Calculated properties

amorphous mixed oxide of indium, gallium and zinc in the atomic proportions 1:3:2, O atom (bonded to 2 Ga and 1 Zn; 2.95 Å from the defect) at an O vacancy holding one H (charge -1; as H on metal; the missing O was bonded to 1 In, 1 Ga and 1 Zn; nearest metals Zn at 1.8 Å, In at 2.3 Å, Ga at 2.8 Å, Zn at 3.2 Å and Ga at 3.5 Å)
functional: LAK on r2SCAN geometries
remark: such values missed their lab check; a learned potential made the glass; metals trap two of the electrons, and in HSE06 such forms are almost never as stable as charge +1; includes a lasting rearrangement of the glass; the sign means little, as η is near 1
¹⁷O quadrupolar coupling constant C_Q: 5.10 MHz

bare Ru(0001) facet, reaction AlMe2(OiPr) → AlMe(OiPr)* + Me* (dissociative adsorption), surface supercell of 1.01 nm²
functional: r2SCAN+rVV10
ZPE correction to the reaction energy, separated reactants → product: -0.05 eV

monoclinic HfO2, defect pair of a Ti atom occupying a Hf lattice site and a N interstitial, charge +1, C1 symmetry, local vibrational mode: the only one
functional: PBEsol at r2SCAN's lattice
remark: its lab check passed, but had no case like this
harmonic frequency ω: 904 cm^-1

4H-SiC (P6_3mc), defect pair of a Ti atom occupying a Si lattice site and a vacant C site, hk configuration, C(h) and Si(k) sites, total magnetic moment 1 μ_B for q = +1 and 0 μ_B for q = 0
functional: DD-r2SCAN + one-dimensional multiphonon theory with HSE06 coupling
remark: the spin is unsure; a lower electronic state was found; such values missed their lab check badly, and real capture can be far faster
σp (direct multiphonon, 300 K, q = 0): 9e-21 cm²

amorphous InGaZnO4 of low density (5.53 g/cm³), O atom (neighbours Zn at 1.88 Å (which has 3 O), Ga at 1.89 Å (4 O), Zn at 2.07 Å (4 O), Zn at 2.09 Å (4 O); 2.21 Å from the defect) at an O vacancy (charge +2; the missing O was bonded to 2 Ga and 3 Zn; nearest metals Zn at 2.1 Å, Ga at 2.2 Å, Zn at 2.4 Å, Zn at 2.4 Å and Ga at 2.8 Å)
functional: r2SCAN
remark: not checked against measurements; a learned potential made the glass; includes a lasting rearrangement of the glass; without the cell's charged background, about 0.2 eV higher per unit of positive charge; with the core hole its sign may differ
initial-state ΔBE(O 1s) vs. the O mean in the defect-free film: 1.12 eV
initial-state ΔBE(O 1s) vs. the same atom without the defect: 0.94 eV

reaction SnCl4(PH3)(g) + e⁻ → SnCl3(PH3)⁻(g, weakly bound fragment complex) + Cl(g)
functional: PBE0-D3(BJ)//ωB97X-D3(BJ)
remark: not checked against measurements
0 K thermochemical limit for the reaction: -0.54 eV

silanol-terminated alpha-quartz SiO2 (0001) surface, 9.7 OH nm⁻², all geminal, etch step (*O)SiF3 + HF(g) → *OH + SiF4(g) (HF breaking the last Si-O back bond; once the site has reacted with 1 HF), cell area 1.44 nm²
functional: HSE06-D3(BJ)//r2SCAN+rVV10
remark: not checked against measurements
reactant adsorption energy before reaction (negative means binding): -0.48 eV
energy of reaction between the separated reactants and the separated products: -0.24 eV
final-state energy before desorption, relative to the separated reactants: -0.47 eV
energy change on desorption of the gaseous product: 0.23 eV

removal of one chlorine atom from an isolated TaCl5(AsH3) molecule to leave TaCl4(AsH3)
functional: r2SCAN-D4//ωB97X-D3(BJ)
remark: not checked against measurements
bond dissociation energy (BDE) at 0 K: 3.81 eV

the reaction AlCl2* → AlCl* + Cl* on Mo(111)
functional: harmonic transition-state theory on rev-vdW-DF2
remark: this method missed its lab check on barriers
log10 k_fwd (s⁻¹) at 200 °C: 10.9
log10 k_fwd (s⁻¹) at 300 °C: 11.2
log10 k_fwd (s⁻¹) at 400 °C: 11.4
log10 kb (s⁻¹ per site, unit coverages) at 300 °C: 8.4

V- and N-doped o-HfO2 (Pca2₁), V on 3.12% of cation sites and N on 1.56% of anion sites, fully relaxed, single Hf31VO63N SQS
functional: r2SCAN+rVV10
effective number of nearest neighbors of V: 3.8
average bond length of V: 1.839 Å
effective number of nearest neighbors of Hf: 6.7
average bond length of Hf: 2.129 Å
effective number of nearest neighbors of O: 3.4
average bond length of O: 2.125 Å

amorphous mixed oxide of indium, gallium and zinc in the atomic proportions 4:1:1, In atom (bonded to 5 O; 3.92 Å from the defect) at an O vacancy holding two H (charge 0; as two H on metals; the missing O was bonded to 3 In and 1 Ga; nearest metals In at 2.2 Å, In at 2.2 Å, In at 2.2 Å, Ga at 2.3 Å and In at 3.1 Å)
functional: HSE06 on r2SCAN geometries
remark: such values missed their lab check, which had only other elements; a learned potential made the glass
¹¹⁵In quadrupole coupling C_Q (eQV_zz/h): -82 MHz

AlH3Br adsorbed on Al-terminated γ-TiAl(110)
functional: optB88-vdW//rev-vdW-DF2
remark: the same calculation in rev-vdW-DF2 missed its lab check; a bond is so stretched that an adsorbate may be little more than its pieces; some starts fell apart, so it may be short-lived
formation energy relative to Al(s), HBr(g) and H2(g): -2.77 eV

adsorbate-free Si0.75Ge0.25(001)-(2×1) with its in-plane lattice constrained to that of Si (−1.0%), reaction SiH4(g) → SiH3* + H* (dissociative adsorption) at the two atoms of one dimer (bare Ge and bare Ge), surface supercell of 2.36 nm²
functional: transition-state theory on rev-vdW-DF2//r2SCAN+rVV10
remark: r2SCAN+rVV10 missed its lab check on barriers; one random arrangement of the alloy
log10(rate/s⁻¹) per free site from the gas at 1 Torr, 400 °C: 0.1
log10(rate/s⁻¹) per free site from the gas at 1 Torr, 600 °C: 0.9
log10(rate/s⁻¹) per free site from the gas at 1 Torr, 800 °C: 1.4
log10(rate/s⁻¹) per free site from the gas at 1 Torr, 1000 °C: 1.8
log10 of the rate coefficient in s⁻¹ for crossing the barrier out of the adsorbed state at 400 °C: 7.3
log10 of the rate coefficient in s⁻¹ for crossing the barrier out of the adsorbed state at 600 °C: 8.4

gas-phase ion-pair formation e⁻ + MoO2(OiPr) → MoO(OiPr)⁺ + O⁻ + e⁻
functional: ωB97M-V//ωB97X-D3(BJ)
remark: not checked against measurements
0 K thermochemical limit for the reaction: 12.19 eV

gaseous MoOBr4, name: tetrabromooxomolybdenum
functional: ωB97M-V//ωB97X-D3(BJ)
energy change of the cation on relaxation from the neutral geometry (with rearrangement): -0.86 eV
negative-ion energy change on relaxing from the neutral's geometry: -0.22 eV

the gas-phase reaction BMe2 → BMe + Me
functional: a collision-limit estimate on ωB97M(2)//PBE0-D3(BJ)
remark: not checked against measurements
log10 of the upper limit to the high-pressure-limit rate constant (s⁻¹) at 200 °C: -18.1
log10 of the upper limit to the high-pressure-limit rate constant (s⁻¹) at 300 °C: -12.0
log10 of the upper limit to the high-pressure-limit rate constant (s⁻¹) at 400 °C: -7.7

adsorbate-free anatase TiO2(101), ordered monolayer of the phosphonic acid C8H19O3P (R-PO(OH)2 → RPO3H* + H*, R = octyl, H* on a surface anion), areal density 3.45 nm⁻², 2-molecule supercell
functional: rev-vdW-DF2
remark: this kind of calculation missed its lab check; such changes were mostly too negative
coating-induced work function change Δφ from the vacuum level shift under flat-band conditions: -1.39 eV

amorphous In-Ga oxide (In:Ga = 1:2), O atom (neighbours Ga at 1.81 Å (which has 4 O), Ga at 1.91 Å (4 O), In at 2.14 Å (5 O); 2.56 Å from the defect) at an O vacancy holding one H (charge +1; as H on metal; the missing O was bonded to 1 In and 2 Ga; nearest metals Ga at 1.9 Å, Ga at 2.0 Å, In at 2.3 Å, In at 3.3 Å and Ga at 3.5 Å)
functional: r2SCAN
remark: such values missed their lab check; a learned potential made the glass
¹⁷O quadrupolar coupling constant C_Q: 6.33 MHz
asymmetry parameter η of the electric field gradient tensor: 0.40

amorphous mixed oxide of indium, gallium and zinc in the atomic proportions 2:1:2, O atom (bonded to 2 Ga and 2 Zn; 3.48 Å from the defect) at interstitial H (charge -1; as a hydroxyl; nearest metals Zn at 2.5 Å, In at 2.6 Å, Ga at 2.6 Å, Zn at 2.6 Å and Zn at 2.7 Å)
functional: r2SCAN
remark: such values missed their lab check; a learned potential made the glass; it may ionize in a larger cell; metals trap two of the electrons, and in HSE06 such forms are almost never as stable as charge +1
¹⁷O quadrupolar coupling constant C_Q: 1.68 MHz
asymmetry parameter η of the electric field gradient tensor: 0.76

SiO(a) → O(a) + Si(a) dissociation step on the Al-terminated Al3Ti(110) facet
functional: harmonic transition-state theory on rev-vdW-DF2
remark: this method missed its lab check on barriers; no saddle, as the path falls straight to the products
log10 kb (s⁻¹ per site, unit coverages) at 300 °C: 5.5
base-10 logarithm of the reactive sticking coefficient at 300 °C: 0.0

wurtzite GaN (P6_3mc), N-on-Ga antisite defect, charge +2, atom: Ga with 3 N at 1.88 to 1.91 Å, 3.7 Å from the defect
functional: r2SCAN ΔSCF
remark: such values missed their lab check, which had only other elements
ΔEB(Ga 2p) relative to the perfect crystal: 1.41 eV
initial-state component of the gallium 2p XPS chemical shift, referenced to the defect-free host: 1.52 eV
final-state contribution to the Ga 2p core-level shift relative to the perfect crystal: -0.11 eV

amorphous gallium zinc oxide with an atomic Ga:Zn ratio of 5:1, O atom (neighbours Ga at 1.86 Å (which has 4 O), Ga at 1.95 Å (4 O), Ga at 2.02 Å (4 O); 2.91 Å from the defect) at an O vacancy (charge +1; the missing O was bonded to 2 Ga and 1 Zn; nearest metals Ga at 1.8 Å, Ga at 2.1 Å, Zn at 2.4 Å, Ga at 2.8 Å and Ga at 3.2 Å)
functional: LAK on r2SCAN geometries
remark: a learned potential made the glass; this form is never the stable one in HSE06
s-orbital spin population in the atom's PAW sphere: 0.015 electrons
on-site p spin magnetisation within the PAW radius: 0.044 electrons

NEtMe2 adsorbed on hydroxylated α-Al2O3(0001), with 15.3 bridging OH per nm², adsorbed without dissociation, 0.73/nm²
functional: r2SCAN+rVV10
shortest H···N hydrogen-bond distance (surface O-H donor): 2.00 Å
largest Δr(C–H) upon adsorption: -0.014 Å

an isolated pair of neutral P and Rb atoms, lowest electronic state found, the interaction energy over the bare nuclei's repulsion
functional: scalar-relativistic r2SCAN
remark: not checked against measurements
screening function at r = 0.2 Å: 0.259
screening function at r = 0.25 Å: 0.200
screening function at r = 0.3 Å: 0.156
screening function at r = 0.35 Å: 0.125
screening function at r = 0.4 Å: 0.103
screening function at r = 0.45 Å: 0.0856

Si (Fd-3m), ordered substitutional alloy with C occupying 1/16 of the Si sites, neutral Si15C supercell, space group F-43m, uniaxial tension along [111], all other stress components relaxed
functional: r2SCAN
remark: the structure may change to another form before the highest stress
Si-C bond length (most elongated bond of this type) under a tensile strain of 10.6%: 2.728 Å
Si-C bond length (most elongated bond of this type) under a tensile strain of 11.2%: 2.818 Å
Si-C bond length (most elongated bond of this type) under a tensile strain of 12.5%: 3.018 Å
Si-C bond length (most elongated bond of this type) under a tensile strain of 15%: 3.349 Å
Si-C bond length (most elongated bond of this type) under a tensile strain of 17.5%: 3.710 Å
Si-C bond length (most elongated bond of this type) under a tensile strain of 18.8%: 3.842 Å

cubic diamond (C), N interstitial, defect charge 0, electron spin 1/2, point symmetry close to C_2v
functional: DD-PBE0 on HSE06 geometries
net unpaired spin on all carbon atoms combined: 0.99 electrons
net unpaired spin on all nitrogen atoms combined: 0.01 electrons

amorphous indium gallium oxide with an atomic In:Ga ratio of 3:1, O atom (bonded to 4 In; 2.89 Å from the defect) at an O vacancy holding two H (charge 0; as two H on metals; the missing O was bonded to 2 In and 2 Ga; nearest metals Ga at 2.1 Å, In at 2.1 Å, Ga at 2.2 Å, In at 2.5 Å and Ga at 3.3 Å)
functional: r2SCAN
remark: not checked against measurements; a learned potential made the glass; with the core hole its sign may differ
initial-state ΔBE(O 1s) vs. the O mean in the defect-free film: 0.08 eV
initial-state ΔBE(O 1s) vs. the same atom without the defect: 0.06 eV